{"formula": "beta-Si3N4", "sg": "P63/m", "case": "P on N's site, charge 0, C1 but nearly Cs symmetry, atom: the defect's P, with 3 Si as neighbours", "xc": "r²SCAN", "on-site IFC along the stiffest principal axis (rest of the lattice fixed) [eV/Å²]": 37.3, "on-site force constant along the intermediate principal axis (all other atoms fixed) [eV/Å²]": 26.3, "minimum principal value of the onsite force-constant tensor Φ_ii (all other atoms clamped) [eV/Å²]": 8.72}
{"formula": "α-quartz SiO2", "sg": "P3221", "case": "Al on Si's site next to a vacancy of O, charge +1, C1 symmetry, atom: the defect's Al, with 3 O as neighbours", "xc": "r²SCAN", "on-site IFC along the stiffest principal axis (rest of the lattice fixed) [eV/Å²]": 47.2, "on-site force constant along the intermediate principal axis (all other atoms fixed) [eV/Å²]": 43.4, "minimum principal value of the onsite force-constant tensor Φ_ii (all other atoms clamped) [eV/Å²]": 4.56}
{"formula": "α-aluminium oxide", "case": "carbon–nitrogen complex (C(O)–N(O)), charge -1, C1 symmetry, atom: the defect's N, with 3 Al and 1 C as neighbours", "xc": "r²SCAN", "on-site IFC along the stiffest principal axis (rest of the lattice fixed) [eV/Å²]": 31.5, "on-site force constant along the intermediate principal axis (all other atoms fixed) [eV/Å²]": 23.9, "minimum principal value of the onsite force-constant tensor Φ_ii (all other atoms clamped) [eV/Å²]": 7.90}
{"formula": "4H-carborundum", "case": "fluorine–phosphorus complex (F(C)–P(Si)), 4H polytype, charge 0, C1 symmetry, atom: the defect's F, with 2 Si as neighbours", "xc": "r²SCAN", "on-site IFC along the stiffest principal axis (rest of the lattice fixed) [eV/Å²]": 30.3, "on-site force constant along the intermediate principal axis (all other atoms fixed) [eV/Å²]": 4.32, "minimum principal value of the onsite force-constant tensor Φ_ii (all other atoms clamped) [eV/Å²]": 2.92}
{"formula": "diamond cubic elemental silicon", "sg": "Fd3̄m", "case": "nitrogen–antimony complex (N(Si)–Sb(Si)), charge 0, C3v symmetry, atom: the defect's N, with 3 Si as neighbours", "xc": "r²SCAN", "on-site IFC along the stiffest principal axis (rest of the lattice fixed) [eV/Å²]": 19.5, "on-site force constant along the intermediate principal axis (all other atoms fixed) [eV/Å²]": 18.9, "minimum principal value of the onsite force-constant tensor Φ_ii (all other atoms clamped) [eV/Å²]": 5.57}
{"formula": "bixbyite indium sesquioxide", "case": "carbon–hydrogen complex (C(O)–Hᵢ), charge +1, C1 symmetry, atom: the defect's C, with 1 H, 1 O and 2 In as neighbours", "xc": "r²SCAN", "on-site IFC along the stiffest principal axis (rest of the lattice fixed) [eV/Å²]": 34.1, "on-site force constant along the intermediate principal axis (all other atoms fixed) [eV/Å²]": 20.1, "minimum principal value of the onsite force-constant tensor Φ_ii (all other atoms clamped) [eV/Å²]": 17.5}
{"formula": "hexagonal boron nitride", "case": "vacancy–hydrogen complex (V(B)–Hᵢ), at the measured lattice, charge -2, C1 symmetry, atom: the defect's H, with 1 N as neighbours", "xc": "r²SCAN", "remark": "the structure may be metastable in r2SCAN", "on-site IFC along the stiffest principal axis (rest of the lattice fixed) [eV/Å²]": 25.5, "on-site force constant along the intermediate principal axis (all other atoms fixed) [eV/Å²]": 5.93, "minimum principal value of the onsite force-constant tensor Φ_ii (all other atoms clamped) [eV/Å²]": 4.07, "harmonic ZPE(H) − ZPE(D) [meV]": 87}
{"formula": "B4 zinc monoxide", "case": "fluorine–nitrogen complex (F(O)–N(O)), charge 0, Cs symmetry, atom: the defect's F, with 4 Zn as neighbours", "xc": "r²SCAN", "on-site IFC along the stiffest principal axis (rest of the lattice fixed) [eV/Å²]": 5.59, "on-site force constant along the intermediate principal axis (all other atoms fixed) [eV/Å²]": 4.96, "minimum principal value of the onsite force-constant tensor Φ_ii (all other atoms clamped) [eV/Å²]": 3.12}
{"formula": "InGaZnO₄ (indium gallium zinc oxide)", "sg": "P2/m", "case": "hafnium–oxygen complex (Hf(In)–Oᵢ), Ga and Zn ordered in rows, charge +1, C1 but nearly Cs symmetry, atom: the defect's O, with 1 O, 1 Ga and 1 Hf as neighbours", "xc": "r²SCAN", "on-site IFC along the stiffest principal axis (rest of the lattice fixed) [eV/Å²]": 30.0, "on-site force constant along the intermediate principal axis (all other atoms fixed) [eV/Å²]": 14.5, "minimum principal value of the onsite force-constant tensor Φ_ii (all other atoms clamped) [eV/Å²]": 2.74}
{"formula": "MgO (magnesium monoxide)", "sg": "Fm3̄m", "case": "carbon at the oxygen position, charge -2, Oh symmetry, atom: the defect's C, with 6 Mg as neighbours", "xc": "r²SCAN", "on-site IFC along the stiffest principal axis (rest of the lattice fixed) [eV/Å²]": 23.1, "on-site force constant along the intermediate principal axis (all other atoms fixed) [eV/Å²]": 23.1, "minimum principal value of the onsite force-constant tensor Φ_ii (all other atoms clamped) [eV/Å²]": 23.0}
{"formula": "monoclinic HfO2", "sg": "P21/c", "case": "N on O's site next to Y on Hf's site, charge +4, at a 3-fold site of O, C1 symmetry, atom: the defect's N, with 2 O, 2 Hf and 1 Y as neighbours", "xc": "r²SCAN", "on-site IFC along the stiffest principal axis (rest of the lattice fixed) [eV/Å²]": 57.5, "on-site force constant along the intermediate principal axis (all other atoms fixed) [eV/Å²]": 47.5, "minimum principal value of the onsite force-constant tensor Φ_ii (all other atoms clamped) [eV/Å²]": 11.0}
{"formula": "cubic diamond (carbon)", "case": "carbon–hydrogen complex (Cᵢ–Hᵢ), charge -1, Cs symmetry, atom: the defect's C, with 1 H and 3 C as neighbours", "xc": "r²SCAN", "on-site IFC along the stiffest principal axis (rest of the lattice fixed) [eV/Å²]": 89.8, "on-site force constant along the intermediate principal axis (all other atoms fixed) [eV/Å²]": 70.8, "minimum principal value of the onsite force-constant tensor Φ_ii (all other atoms clamped) [eV/Å²]": 63.5}
{"formula": "2H-aluminium nitride", "case": "hydrogen–hydrogen complex (Hᵢ–Hᵢ), charge 0, C3v symmetry, atom: one of the defect's two H, with 1 H as neighbours", "xc": "r²SCAN", "on-site IFC along the stiffest principal axis (rest of the lattice fixed) [eV/Å²]": 36.4, "on-site force constant along the intermediate principal axis (all other atoms fixed) [eV/Å²]": 2.06, "minimum principal value of the onsite force-constant tensor Φ_ii (all other atoms clamped) [eV/Å²]": 2.04, "harmonic ZPE(H) − ZPE(D) [meV]": 72}
{"formula": "hafnon (hafnium(IV) silicate)", "case": "vacancy–hydrogen complex (V(Hf)–Hᵢ), charge -1, C1 symmetry, atom: the defect's O, with 1 O, 1 Si and 1 Hf as neighbours", "xc": "r²SCAN", "remark": "further local modes may be missing", "on-site IFC along the stiffest principal axis (rest of the lattice fixed) [eV/Å²]": 28.3, "on-site force constant along the intermediate principal axis (all other atoms fixed) [eV/Å²]": 21.9, "minimum principal value of the onsite force-constant tensor Φ_ii (all other atoms clamped) [eV/Å²]": 6.14}
{"formula": "β-gallia", "case": "carbon–hydrogen complex (C(O)–Hᵢ), charge +3, at a 3-fold site of O, C1 but nearly Cs symmetry, atom: the defect's C, with 1 H, 2 O and 1 Ga as neighbours", "xc": "r²SCAN", "on-site IFC along the stiffest principal axis (rest of the lattice fixed) [eV/Å²]": 53.5, "on-site force constant along the intermediate principal axis (all other atoms fixed) [eV/Å²]": 33.3, "minimum principal value of the onsite force-constant tensor Φ_ii (all other atoms clamped) [eV/Å²]": 21.4}
{"formula": "monoclinic zirconium oxide", "case": "carbon–titanium complex (C(O)–Ti(Zr)), charge +2, at a 3-fold site of O, C1 symmetry, atom: the defect's C, with 2 O, 1 Ti and 2 Zr as neighbours", "xc": "r²SCAN", "on-site IFC along the stiffest principal axis (rest of the lattice fixed) [eV/Å²]": 28.3, "on-site force constant along the intermediate principal axis (all other atoms fixed) [eV/Å²]": 20.5, "minimum principal value of the onsite force-constant tensor Φ_ii (all other atoms clamped) [eV/Å²]": 11.8}
{"formula": "2H-WSe2", "sg": "P63/mmc", "case": "O on Se's site, 2H polytype, at the measured lattice, charge 0, C3v symmetry, atom: the defect's O, with 3 W as neighbours", "xc": "r²SCAN", "on-site IFC along the stiffest principal axis (rest of the lattice fixed) [eV/Å²]": 15.4, "on-site force constant along the intermediate principal axis (all other atoms fixed) [eV/Å²]": 13.4, "minimum principal value of the onsite force-constant tensor Φ_ii (all other atoms clamped) [eV/Å²]": 13.3}
{"formula": "HfZrO₄ (hafnium zirconate)", "sg": "Pc", "case": "silicon–oxygen complex (Si(Hf)–Oᵢ), polar orthorhombic phase, Hf and Zr in alternate (001) planes, charge 0, C1 symmetry, atom: the defect's Si, with 6 O as neighbours", "xc": "r²SCAN", "remark": "the structure may be metastable in r2SCAN", "on-site IFC along the stiffest principal axis (rest of the lattice fixed) [eV/Å²]": 35.4, "on-site force constant along the intermediate principal axis (all other atoms fixed) [eV/Å²]": 22.2, "minimum principal value of the onsite force-constant tensor Φ_ii (all other atoms clamped) [eV/Å²]": 15.9}
{"formula": "wurtzite gallium mononitride", "case": "oxygen–hydrogen complex (O(N)–Hᵢ), charge 0, Cs symmetry, atom: the defect's O, with 4 Ga and 1 H as neighbours", "xc": "r²SCAN", "on-site IFC along the stiffest principal axis (rest of the lattice fixed) [eV/Å²]": 17.0, "on-site force constant along the intermediate principal axis (all other atoms fixed) [eV/Å²]": 14.2, "minimum principal value of the onsite force-constant tensor Φ_ii (all other atoms clamped) [eV/Å²]": 5.81}
{"formula": "sinoite (disilicon dinitride oxide)", "case": "carbon–hydrogen complex (C(N)–Hᵢ), charge 0, C1 symmetry, atom: the defect's H, with 1 C as neighbours", "xc": "r²SCAN", "on-site IFC along the stiffest principal axis (rest of the lattice fixed) [eV/Å²]": 30.6, "on-site force constant along the intermediate principal axis (all other atoms fixed) [eV/Å²]": 3.78, "minimum principal value of the onsite force-constant tensor Φ_ii (all other atoms clamped) [eV/Å²]": 3.50, "harmonic ZPE(H) − ZPE(D) [meV]": 86}
{"formula": "zinc-blende cadmium(II) telluride", "case": "interstitial hydrogen, charge +1, C3v symmetry, atom: the defect's H, with 1 Te as neighbours", "xc": "r²SCAN", "on-site IFC along the stiffest principal axis (rest of the lattice fixed) [eV/Å²]": 14.8, "on-site force constant along the intermediate principal axis (all other atoms fixed) [eV/Å²]": 0.36, "minimum principal value of the onsite force-constant tensor Φ_ii (all other atoms clamped) [eV/Å²]": 0.35, "harmonic ZPE(H) − ZPE(D) [meV]": 47}